First-principles data

Compound  Space group  System  Theory  Result
TaW3S4Se4  Imm2, orthorhombic  -  HISS  density of states within about 0.4 eV of the Fermi level 0.201 states/eV per atom
La2Pt2SiGe3  Amm2, orthorhombic  uniaxially strained by +1.5% along [001]  DFT (r2SCAN)  lattice constant a 4.358 Å; lattice constant b 4.403 Å; lattice constant c 17.42 Å; density 9.080 g/cm³; mean distance to the nearest neighbour 2.680 Å; shortest distance from Pt to its first shell of neighbours 2.386 Å
ZrNbTi2Si4  Pmmm  -  DFT (r2SCAN)  volume 15.7 Å³/atom
Zn5Al2  I4/mmm, tetragonal  under 2.5 GPa  r²SCAN+SOC  density of states within about 0.2 eV of the Fermi level 0.241 states/eV per atom
Zr2TiVS8  P-3m1, trigonal  under 4 GPa  SCAN  net moment 0.09 μB/atom
WTaPd4  P4/mmm, tetragonal  -  PET-OMat-S (machine-learned potential)  elastic constant C44 99.07 GPa; Poisson's ratio (Hill average) 0.329; longitudinal speed of sound in a polycrystal 4.519 km/s; transverse speed of sound in a polycrystal 2.282 km/s; elastic Debye temperature 304.1 K
Sn2Pt2S3Se5  Pm, monoclinic  using the Ti2Pt2S3Se5 cell parameters  r²SCAN+rVV10  median energy of the optical transitions 3.337 eV
Zr3NbMg2C2  P-3m1, trigonal  P3m1 ordered phase, 0% dissimilar pairs  HSE03  density of states within about 0.4 eV of the Fermi level 0.560 states/eV per atom